Compound	Symmetry	Functional	Remark	Energy of mixing from BaTiO3 and SrTiO3 in the Amm2 structure [meV/atom]
orthorhombic BaSrTi2O6	Imm2	TPSS	doubtful: it includes the strain energy of another functional's geometry	8.265